Simulation summary

GGA-PBEsol predicts that the band of the symmetric N-C stretch of CH3 bonded to N (2 modes per cell) at the reacting site after the step O-H* + HfCp(NMe2)3 → O-Hf(C5H5)(NMe2)2* + HNMe2 on α-cristobalite SiO$_2$(101) surface with 4.9 single silanol groups per nm² (cell area 1.6 nm²) (remark: not checked against measurements; the product may have lower forms; rough, from few k-points) has an infrared band strength per cell, summed over the two in-plane axes of 95 km/mol.